DFT results

KRuAsO₆ (space group P312, #149)
functional: DFT (r2SCAN)
electrons per atom (filled shells, As 4p): 1.1
band centre from the valence band top (filled shells, As 4p): -6.10 eV
electrons per atom (filled shells, O 2p): 4.8
band centre from the valence band top (filled shells, O 2p): -3.57 eV

Hf3RuPd2 (space group P4/mmm)
functional: DFT (r2SCAN)
theoretical band gap with spin-orbit coupling: 0.00 eV

InCrMo₂O₈ (space group P3̄m1, #164)
functional: r²SCAN+U
gap slope with pressure: -181 meV/GPa
theoretical gap slope with log volume: 6.30 eV
theoretical least direct gap slope with log volume: 5.97 eV
log moment slope with log volume: 0.05
hydrostatic bulk modulus: 34.8 GPa

ScTiIrCu (space group F4̄3m, #216)
functional: DFT (r2SCAN)
interband ε2 (0.5 eV): 55
interband ε2 (0.75 eV): 44
interband ε2 (1 eV): 38
interband ε2 (1.25 eV): 35
interband ε2 (1.5 eV): 19
interband ε2 (2 eV): 15